- In-Ga-Zn oxide (amorphous, 1:3:6 metal atomic ratio), Zn atom (bonded to 4 O at 1.91 to 2.02 Å) (the higher in coupling of 2 such), quenched sample no. 1, free of defects: LAK on r²SCAN geometries (remark: such values missed their lab check; a learned potential made the glass; the sign means little, as η is near 1) zinc-67 quadrupolar coupling C_Q 17.0 MHz
- 3C-SiC (F-43m), F on C's site, 3C polytype, charge +2, spin 1/2, about C3v symmetry, nucleus: C with 4 Si at 1.87 to 1.89 Å, 4.53 Å from the atom with the most spin, mean of 3 alike: DD-PBE0 on HSE06 geometries (remark: probably depends on the cell's size) isotropic HFCC for ¹³C 16.2 MHz, axial component b of the carbon-13 hyperfine tensor (A∥ = a + 2b) 0.24 MHz, N↑ − N↓ in the atom's Voronoi cell 0.005 electrons
- an extra Cd atom in fluorosilicate glass (SiOF) with 7% F, charge 0, mean over cells: DD-PBE0 on r²SCAN geometries (remark: not checked against measurements; the glass is a bond-switching model) barrier to diffuse 10 Å from its lowest-energy site 1.61 eV
- LaLuO3 (hexagonal, 4H polytype), zero applied stress: DFT-PBEsol (remark: not checked against measurements; the 4H hexagonal cell is probably only metastable; the 4H hexagonal cell's phonons weren't tested) total energy with respect to the perovskite phase 598.4 meV per formula unit
- the aqueous equilibrium [Sr(H2O)9]²⁺ + NH3 ⇌ [Sr(NH3)(H2O)8]²⁺ + H2O: r²SCAN-D4/SMD//B3LYP-D4 with no outer waters (remark: the same calculation in ωB97M-V/SMD missed its lab check; the method's mean absolute error on like measurements is 8.8 log units) log10 of the association constant at 25 °C -1.2
- product complex of the gas-phase silylation Rh(C2H4)2Cp + SiH4 → Rh(C2H4)2(SiH3) + CpH, spin multiplicity 1: ωB97X-D3(BJ) length of the Rh–C bond that is cleaved in the reaction 2.14 Å, Mayer bond order of the Rh–C bond broken in the reaction 1.25, length of the H–Si bond that is cleaved in the reaction 4.74 Å, Mayer bond order of the H–Si bond broken in the reaction 0.00, Rh–Si distance (bond formed in the reaction) 2.23 Å, Mayer bond order (MBO) of the Rh–Si bond created during the reaction 1.07
- the product complex of the gas-phase ligand exchange WOF4 + AlH(CH3)2 → WH(O)F3 + Al(CH3)2F, singlet: ωB97X-V Al–F distance (bond formed in the reaction) 1.80 Å, Mayer bond order (MBO) of the Al–F bond created during the reaction 0.65
- AlMe2Cl adsorbed on hydroxylated tetragonal SrTiO3(001), SrO-ended, with 3.3 OH that bridge two Sr and 3.3 lattice OH per nm², 0.83 intact molecules per nm²: RPBE-D3//r²SCAN+rVV10 (remark: not checked against measurements; partly dissociated, with a bond stretched by over 18%; the real surface's reconstruction is left out; the surface is metastable, as it has a lower form) adsorption energy with respect to 1/2 (AlMe2Cl)2(g) -2.02 eV